DFT results

optB88-vdW run on SnTe₂ (tin ditelluride) in P3̄m1 finished: mass density = 6.47 g/cm^3, energy relative to competing phases = 79 meV atom⁻¹, total DOS at the Fermi energy = 0.58 per eV per atom